VCp2 adsorbed on hydroxylated α-Al2O3(0001), with 15.3 bridging OH per nm², coverage 0.73 per nm², intact by HSE06-D3//r²SCAN+rVV10 (remark: not checked against measurements) => E_ads (negative for stable adsorption) -0.89 eV
gas-phase reaction SnCl3(O2CH) → SnCl3 + O2CH by ωB97M-V//PBE0-D3(BJ) (remark: not checked against measurements) => bond dissociation enthalpy, ΔH_298 355.0 kJ/mol, Gibbs free energy change of the reaction at 298 K and 1 bar 301 kJ/mol, Gibbs free energy change of the reaction at 500 K and 1 bar 263 kJ/mol, Gibbs free energy change of the reaction at 700 K and 1 bar 226 kJ/mol
β-silicon nitride, Mn(Si) defect, charge 0, spin 3/2, about Cs symmetry, nucleus: Si with 4 N at 1.69 to 1.74 Å, 2.97 Å from the atom with the most spin, mean of 2 alike by DD-PBE0 on HSE06 geometries (remark: the isotropic part lacks core polarization) => ²⁹Si isotropic hyperfine coupling constant -7.14 MHz, anisotropic part b of the silicon-29 hyperfine interaction (where A∥ = a + 2b) -0.73 MHz
free pair of neutral neon and cadmium atoms, lowest electronic state found, relative to the separate atoms by scalar-relativistic PBE0 (remark: not checked against measurements) => energy relative to the separated atoms at R = 0.2 Å 8860.3 eV, energy relative to the separated atoms at R = 0.25 Å 5450.0 eV, energy relative to the separated atoms at R = 0.3 Å 3571.8 eV, energy relative to the separated atoms at R = 0.35 Å 2477.8 eV, energy relative to the separated atoms at R = 0.4 Å 1786.1 eV, energy relative to the separated atoms at R = 0.45 Å 1300.6 eV
an isolated pair of neutral Be and Bi atoms, lowest electronic state found, relative to the separate atoms by scalar-relativistic CCSD(T) (remark: not checked against measurements; lacks spin-orbit coupling, which matters here) => energy relative to the separated atoms at R = 0.8 Å 130.6 eV, energy relative to the separated atoms at R = 0.9 Å 83.58 eV, energy relative to the separated atoms at R = 1 Å 54.91 eV, energy relative to the separated atoms at R = 1.1 Å 36.91 eV, energy relative to the separated atoms at R = 1.2 Å 25.20 eV, energy relative to the separated atoms at R = 1.3 Å 17.35 eV
gas-phase ion-pair formation e⁻ + Si(CH2Ph)F3 → Si(CH2Ph)F2⁺ (rearranged) + F⁻ + e⁻ by PBE0-D3(BJ)//ωB97X-D3(BJ) (remark: not checked against measurements) => Eth (thermochemical, 0 K) 10.29 eV
interstitial H in amorphous In-Ga-Zn-O with an In:Ga:Zn atomic ratio of 1:3:6, charge -1, as a hydroxyl whose O is bonded to Zn at 2.02 Å, Zn at 2.08 Å, In at 2.41 Å, with the next O 2.18 Å from H by DFT (r2SCAN) (remark: a learned potential made the glass; this method's wavenumbers just missed their lab check) => ν_O-H (harmonic) 3554 1/cm, O–H bond distance 0.976 Å, Bader charge of H 0.58 e
gaseous MoF(OH)⁻, sextet, anion of: fluoro(hydroxo)molybdenum by ωB97X-D3(BJ) (remark: a ground state's spin is unsure) => charge on the Mo atom from Hirshfeld population analysis (HPA) -0.03 e, charge on the F atom from Hirshfeld population analysis (HPA) -0.50 e, Hirshfeld charge of the hydroxo ligand -0.48 e, Hirshfeld spin population on the Mo atom 4.74, Hirshfeld spin population on the F atom 0.12, Hirshfeld spin density on the hydroxide ligand 0.15